With r2SCAN meta-GGA, we obtain for orthorhombic AuPdMg$_3$ (0 0 1) [Cmcm] (film thickness 9.4 Å) a surface energy of 0.99 J m⁻².
Calculations on tetragonal Rb$_2$TeBr$_4$I$_2$ (1 0 1) [I4/m] (film thickness 12.7 Å) with DFT (PBEsol) yield a surface energy of 0.06 J m⁻².
Calculations on monoclinic CoCa$_2$TeO$_6$ (0 1 0) [P2$_1$/c] (film thickness 5.6 Å) with HSE06 hybrid DFT yield a surface energy of 1.39 J m⁻².
With PET-OMAD-S (machine-learned potential), we obtain for orthorhombic Ga$_2$In$_3$As$_3$Sb$_2$ (0 1 0) [Imm2] (film thickness 8.7 Å) a surface energy of 0.49 J m⁻².
With HSE12s, we obtain for orthorhombic NiMgSi (0 1 0) [Pnma] (film thickness 4.0 Å) (remark: doubtful: it includes the strain energy of another functional's geometry) a surface energy of 1.35 J m⁻².
Calculations on tetragonal PbSrSe$_2$ (1 1 0) [P4/mmm] (film thickness 15.4 Å) with BLYP (remark: doubtful: it includes the strain energy of another functional's geometry) yield a surface energy of 0.11 J m⁻².
Calculations on orthorhombic Al$_2$PSb (0 1 0) [Pmc2$_1$] (film thickness 14.2 Å) with HSE06 hybrid DFT yield a surface energy of 0.62 J m⁻².
Calculations on tetragonal ZnMg$_5$ (1 1 0) [P4/mmm] (film thickness 11.2 Å) with HSE06 hybrid DFT (remark: doubtful: it includes the strain energy of another functional's geometry) yield a surface energy of 0.74 J m⁻².
Calculations on the (110) surface of RhNi4 [I4/m] (11.9 Å film) with DFT-LDA (remark: doubtful: it includes the strain energy of another functional's geometry) yield a surface energy of 3.32 J m⁻².
With DFT-LDA, we obtain for tetragonal Ga$_2$Ir$_4$SrGe$_4$ (0 0 1) [I$\bar{4}$2m] (film thickness 8.9 Å) (remark: doubtful: it includes the strain energy of another functional's geometry) a surface energy of 2.00 J m⁻².
With DFT-LDA, we obtain for tetragonal CaBa (1 0 1) [P4/nmm] (film thickness 8.3 Å) (remark: doubtful: it includes the strain energy of another functional's geometry) a surface energy of 0.64 J m⁻².
Calculations on tetragonal CuCo$_4$Sc$_5$ (1 1 0) [P4/mmm] (film thickness 6.5 Å) with HSE06 hybrid DFT (remark: doubtful: it includes the strain energy of another functional's geometry) yield a surface energy of 1.92 J m⁻².
Calculations on orthorhombic Cu$_2$Y$_3$ (1 1 0) [Cmmm] (film thickness 8.5 Å) with r2SCAN meta-GGA yield a surface energy of 1.27 J m⁻².
With BLYP, we obtain for hexagonal Al$_3$Ni$_2$IrY$_3$ (10$\bar{1}$0) [P$\bar{6}$2m] (film thickness 18.1 Å) (remark: doubtful: it includes the strain energy of another functional's geometry) a surface energy of 1.27 J m⁻².
With DFT (PBEsol), we obtain for the (001) surface of Mg2PdSn2 [I41/amd] (14.7 Å film) a surface energy of 0.79 J m⁻².
With HSE06 hybrid DFT, we obtain for the (0001) surface of Mg4IrCu2 [R-3m] (7.0 Å film) (remark: doubtful: it includes the strain energy of another functional's geometry) a surface energy of 0.87 J m⁻².